Calculated properties

a sliding vdW homobilayer of GaSe (0° twist, initial stacking AbbA BccB, final stacking AbbA CaaC) (1 GPa out-of-plane compression, bottom-to-top site notation, anions capitalized) was studied in LDA (remark: not checked against measurements), where its 2D elastic constant C11 of one layer equals 80.8 N/m and its 2D elastic constant C12 of one layer equals 19.1 N/m.